DFT results

Si(100)-(2×1):H with H–Si–Si–H dimers, N atom (in C3CoNO4; bonded to O and Co, and to Si of the surface) of reacted Co(CO)3(NO) (inserted into a surface Si-Si bond), 0.85 nm⁻² coverage / r2SCAN ΔSCF on r2SCAN+rVV10 geometries (remark: not checked against measurements; other products may be lower; less sure, as electrons probably drifted into a level that the hole pulls down) / N 1s core-electron binding energy shift (ΔCEBE) relative to the N with bonded neighbours O and Co in Co(CO)₃(NO) vapour -5.19 eV / final-state (screening) part of the N 1s shift (relative to N bonded to O and Co in gaseous Co(CO)3(NO)) -2.16 eV
bare (0001) surface of α-Al₂O₃, C atom (in C9H24HfN3; bonded to 2 H, N and C; C-N 1.46 Å, C-C 1.52 Å) of the adsorbed product of the step Hf(NEtMe)4 → Hf(NEtMe)3* + NEtMe*, 0.73 nm⁻² coverage / PBEsol ΔSCF on r2SCAN+rVV10 geometries (remark: its lab check passed, but had no case like this; the product may have lower forms) / E_B(C 1s) (adsorbate-free surface E_vac = 0, calibrated to one experimental line) 290.02 eV